Calculated properties

crystal & symmetry & system & theory & remark & result \\
\hline
bare tetragonal SrTiO3(001), TiO2-ended & - & ordered monolayer of the alcohol C10H5F17O (R-OH → RO* + H*, R = 1H,1H,2H,2H-perfluorodecyl, H* on a surface anion) & BEEF-vdW on rev-vdW-DF2 geometries & not checked against measurements; a small difference, which magnifies errors & reaction energy per added molecule (on going from 1.65 to 2.20 per nm², negative if favourable) -1.1 eV; reaction energy per added molecule (on going from 2.20 to 3.30 per nm², negative if favourable) -1.8 eV \\
a-In–Ga–Zn–O with cation ratio In:Ga:Zn = 2:3:1 & - & Ga atom (bonded to 4 O at 1.83 to 1.91 Å) (the lower in coupling of 2 such), sample 5, generated by quenching, no defect introduced & DFT-r2SCAN & such values missed their lab check; a learned potential made the glass & quadrupole coupling C_Q of ⁷¹Ga -16.8 MHz; field-gradient asymmetry η 0.43 \\
zinc-blende BP & F-43m & H on P's site, charge +2, H relaxed off the site, no free-carrier scattering, 1e20 defects/cm³, 300 K, relaxation-time approximation & PBEsol (partly with r²SCAN force constants) + T-matrix and Boltzmann transport & the same calculation in r2SCAN missed its lab check on dopants that give free carriers; from a small supercell, whose images affect the defect strongly & phonon frequency (below which 50% of the heat is carried) 2.7 THz; phonon mean free path (below which 50% of the heat is carried) 690 nm \\
HfO₂ & Pca2₁ & W_{Hf} defect, charge -3, spin 1/2, about C1 symmetry, nucleus: O with 1 W at 2.03 Å and 3 Hf at 2.04 to 2.86 Å, 2.03 Å from the atom with the most spin & r²SCAN on HSE06 geometries & the electron may be partly the host's own; in a test radical the isotropic part was over 25% off the all-electron value & isotropic ¹⁷O hyperfine coupling a -4.00 MHz; axial ¹⁷O hyperfine coupling b (A∥ = a + 2b) -6.73 MHz \\